We ran ωB97M-V//ωB97X-D3(BJ) on gaseous W(CO)3⁻ (anion of: tricarbonyltungsten) and found that its ground-state spin multiplicity is 2.
We ran ωB97M-V//PBE0-D3(BJ) on gaseous RuO3 and found that its ground-state spin multiplicity is 1.
When gaseous IrCp⁺ (cation of: (cyclopentadienyl)iridium) is calculated with ωB97M-V//ωB97X-D3(BJ), the ground-state spin multiplicity is 2.
When gaseous Si(NEt2)⁻ (anion of: (diethylamido)silicon) is calculated with ωB97M-V//ωB97X-D3(BJ) (remark: a ground state's spin is unsure; more diffuse functions might bind the anion more), the ground-state spin multiplicity is 3.